{"compound": "monoclinic ordered Hf0.25Ti0.75Si", "space_group": "P21/m", "method": "DFT (LDA)", "electronic DOS in a window of about ±0.4 eV centered on the Fermi energy [states/eV per atom]": 0.397}
{"compound": "orthorhombic RuV3O8", "space_group": "Cmmm", "system": "uniaxially strained by -1% along [001]", "method": "DFT (PBEsol)", "electronic DOS in a window of about ±0.4 eV centered on the Fermi energy [states/eV per atom]": 0.547, "near-E_F spin polarization [%]": 36.70, "largest local spin magnetic moment μ_spin [μB]": 0.485}
{"compound": "hexagonal Ti5Ge3", "space_group": "P63/mcm", "system": "(11-20) in-plane biaxial strain of -3%", "method": "DFT (PBE)", "remark": "doubtful: the average over energy may be far from the value at the Fermi level itself, and can even change the other way", "electronic DOS in a window of about ±0.4 eV centered on the Fermi energy [states/eV per atom]": 0.674}
{"compound": "SbB7N8", "space_group": "Pmm2", "system": "on the lattice of AlB7N8", "method": "GFN1-xTB (tight binding)", "remark": "doubtful: it relaxed to a cell whose proportions differ from the given one's by over 8%", "electronic DOS in a window of about ±0.4 eV centered on the Fermi energy [states/eV per atom]": 0.141}
{"compound": "rhombohedral Li2FeNi3O8", "space_group": "R-3m", "method": "DFT (LDA)", "electronic DOS in a window of about ±0.4 eV centered on the Fermi energy [states/eV per atom]": 0.480, "near-E_F spin polarization [%]": -52.32, "largest local spin magnetic moment μ_spin [μB]": 1.122}
{"compound": "B2 MgY", "space_group": "Pm-3m", "system": "relaxed from Pmma", "method": "WC", "electronic DOS in a window of about ±0.4 eV centered on the Fermi energy [states/eV per atom]": 1.047}
{"compound": "monoclinic W2Nb2S3Se5", "space_group": "Pm", "method": "PBE+D3(BJ)", "remark": "doubtful", "electronic DOS in a window of about ±0.4 eV centered on the Fermi energy [states/eV per atom]": 0.474}
{"compound": "Ti2Ni", "space_group": "Fd-3m", "method": "DFT (PBEsol)", "remark": "doubtful: the average over energy may be far from the value at the Fermi level itself, and can even change the other way", "electronic DOS in a window of about ±0.4 eV centered on the Fermi energy [states/eV per atom]": 1.465}
{"compound": "monoclinic HfWO4", "space_group": "Pc", "system": "(001) in-plane biaxial strain of -0.5%", "method": "DFT (PBE)", "electronic DOS in a window of about ±0.4 eV centered on the Fermi energy [states/eV per atom]": 0.363, "energy difference ΔE with respect to the unstrained lattice [meV/atom]": 0.682, "mean biaxial stress (tension positive) [GPa]": -1.724}
{"compound": "monoclinic ordered NiSi0.125Ge0.875", "space_group": "Pm", "system": "(001) biaxial strain, ε_∥ = +2.4%, ε_⊥ = 0", "method": "DFT (LDA)", "remark": "doubtful: the average over energy may be far from the value at the Fermi level itself, and can even change the other way", "electronic DOS in a window of about ±0.4 eV centered on the Fermi energy [states/eV per atom]": 0.319}
{"compound": "hexagonal VRuN2", "space_group": "P-6", "method": "DFT (LDA)", "electronic DOS in a window of about ±0.4 eV centered on the Fermi energy [states/eV per atom]": 0.759}
{"compound": "rhombohedral Mg3Cu4O7", "space_group": "R3m", "method": "DFT (PBE)", "electronic DOS in a window of about ±0.4 eV centered on the Fermi energy [states/eV per atom]": 0.657, "near-E_F spin polarization [%]": -11.35, "largest local spin magnetic moment μ_spin [μB]": 0.357}
{"compound": "trigonal W3NbS7Se", "space_group": "P3m1", "system": "(0001) in-plane biaxial strain of -1%", "method": "GFN1-xTB (tight binding)", "electronic DOS in a window of about ±0.4 eV centered on the Fermi energy [states/eV per atom]": 0.249, "energy difference ΔE with respect to the unstrained lattice [meV/atom]": 2.163, "mean biaxial stress (tension positive) [GPa]": -2.182}
{"compound": "monoclinic ordered Sn0.375Si0.625", "space_group": "Pm", "method": "DFT (PBE)", "electronic DOS in a window of about ±0.4 eV centered on the Fermi energy [states/eV per atom]": 0.171}
{"compound": "orthorhombic La-123", "space_group": "Pmmm", "system": "under 10 GPa pressure", "method": "DFT (PBEsol)", "electronic DOS in a window of about ±0.4 eV centered on the Fermi energy [states/eV per atom]": 0.319}
{"compound": "hexagonal LaRu3Si2", "space_group": "P6/mmm", "system": "P63/mcm symmetry prior to optimization", "method": "PW91", "electronic DOS in a window of about ±0.4 eV centered on the Fermi energy [states/eV per atom]": 0.859}
{"compound": "orthorhombic ZrMnSn2", "space_group": "Pmm2", "system": "nonmagnetic calculation", "method": "DFT (PBEsol)", "electronic DOS in a window of about ±0.4 eV centered on the Fermi energy [states/eV per atom]": 1.050}
{"compound": "orthorhombic Co3NiSi8", "space_group": "Cmmm", "system": "(001) in-plane biaxial strain of -4.5%", "method": "DFT (PBE)", "electronic DOS in a window of about ±0.4 eV centered on the Fermi energy [states/eV per atom]": 0.257}
{"compound": "tetragonal Ba3TaTi2O9", "space_group": "P4/mmm", "method": "DFT (PBE)", "electronic DOS in a window of about ±0.4 eV centered on the Fermi energy [states/eV per atom]": 0.197}
{"compound": "tetragonal Fe2CoNi", "space_group": "P4/mmm", "method": "DFT (r2SCAN)", "electronic DOS in a window of about ±0.4 eV centered on the Fermi energy [states/eV per atom]": 0.797, "near-E_F spin polarization [%]": -67.78, "largest local spin magnetic moment μ_spin [μB]": 3.002}
{"compound": "hexagonal V3ReS4Se4", "space_group": "P-6m2", "method": "DFT (LDA)", "electronic DOS in a window of about ±0.4 eV centered on the Fermi energy [states/eV per atom]": 0.638, "near-E_F spin polarization [%]": -5.96, "largest local spin magnetic moment μ_spin [μB]": 0.819}
{"compound": "gallium-I", "method": "DFT (LDA)", "electronic DOS in a window of about ±0.4 eV centered on the Fermi energy [states/eV per atom]": 0.214}
{"compound": "WMo3N2", "space_group": "P-4m2", "system": "P-4m2 order with 50% unlike pairs", "method": "DFT (LDA)", "electronic DOS in a window of about ±0.4 eV centered on the Fermi energy [states/eV per atom]": 0.611, "relative energy E_rel (reference: Pmm2 ordering) [meV/atom]": -1.057}
{"compound": "monoclinic RuCo2NiSi8", "space_group": "C2/m", "system": "under 9 GPa pressure", "method": "DFT (PBEsol)", "electronic DOS in a window of about ±0.4 eV centered on the Fermi energy [states/eV per atom]": 0.329}
{"compound": "rhombohedral Mo2Si5C7", "space_group": "R3m", "system": "under 8 GPa pressure", "method": "DFT (PBEsol)", "electronic DOS in a window of about ±0.4 eV centered on the Fermi energy [states/eV per atom]": 0.264}
{"compound": "tetragonal Fe5B2Si", "space_group": "I4/mcm", "system": "uniaxially strained by -0.75% along [001]", "method": "DFT (PBE)", "electronic DOS in a window of about ±0.4 eV centered on the Fermi energy [states/eV per atom]": 0.847, "near-E_F spin polarization [%]": -39.98, "largest local spin magnetic moment μ_spin [μB]": 2.128, "energy difference ΔE with respect to the unstrained lattice [meV/atom]": 0.436, "tension-positive uniaxial stress [GPa]": -1.595}
{"compound": "orthorhombic TiNiSi", "space_group": "Pnma", "method": "DFT (PBE)", "electronic DOS in a window of about ±0.4 eV centered on the Fermi energy [states/eV per atom]": 0.561}
{"compound": "trigonal PbSi5C3Ge3", "space_group": "P3m1", "method": "DFT (PBE)", "electronic DOS in a window of about ±0.4 eV centered on the Fermi energy [states/eV per atom]": 0.280}
{"compound": "trigonal TaWMo2Se8", "space_group": "P3m1", "system": "(0001) in-plane biaxial strain of +2%", "method": "GFN1-xTB (tight binding)", "electronic DOS in a window of about ±0.4 eV centered on the Fermi energy [states/eV per atom]": 0.283, "energy difference ΔE with respect to the unstrained lattice [meV/atom]": 8.068, "mean biaxial stress (tension positive) [GPa]": 3.200}
{"compound": "monoclinic PdTeSe", "space_group": "P21/c", "system": "uniaxially strained by +1.6% along [001]", "method": "DFT (LDA)", "electronic DOS in a window of about ±0.4 eV centered on the Fermi energy [states/eV per atom]": 0.578}
{"compound": "hexagonal Ta3SnS6", "space_group": "P63/mcm", "method": "DFT (PBE)", "electronic DOS in a window of about ±0.4 eV centered on the Fermi energy [states/eV per atom]": 0.267}
{"compound": "orthorhombic TaV3O8", "space_group": "Cmmm", "system": "(100) biaxial strain, ε_∥ = +1.6%, ε_⊥ = 0", "method": "DFT (PBE)", "remark": "doubtful: the average over energy may be far from the value at the Fermi level itself, and can even change the other way", "electronic DOS in a window of about ±0.4 eV centered on the Fermi energy [states/eV per atom]": 0.446, "near-E_F spin polarization [%]": 98.87}